Calculated properties

## the transition state of the gas-phase protolysis TaBr5 + CH3CH(CH3)OH → Ta(CH3CH(CH3)O)Br4 + HBr, singlet path
ωB97X-D3(BJ) results
breaking tantalum–bromine bond distance: 2.84 Å
Ta–Br Mayer BO (bond being broken): 0.49
breaking hydrogen–oxygen bond distance: 1.43 Å
H–O Mayer BO (bond being broken): 0.19
Ta-O distance (forming bond): 1.96 Å
Mayer's bond order for the nascent tantalum-oxygen bond: 0.91

## protonolysis reaction TaI5(g) + HBr(g) → TaBrI4(g) + HI(g)
ωB97X-D3(BJ) results
length of the newly formed Ta–Br bond in the first product: 2.46 Å
Mayer bond order between the newly bonded Ta and Br atoms in the first product: 1.15
Hirshfeld charge q(Ta) in the first product: 0.36 e
newly formed H–I bond distance in product 2: 1.61 Å
Mayer bond order between the newly bonded H and I atoms in the second product: 0.99